DFT results

1. Au [Fm3̄m], free-standing (111) slab, 1.19 nm thick,, slab of 5 atomic layers, ordered H adlayer (6.8 atoms/nm²) on the top surface: PBEsol on rescaled r2SCAN geometries (remark: not checked against measurements) adsorption energy per H atom relative to ½ H₂ (negative = bound, no ZPE) -0.04 eV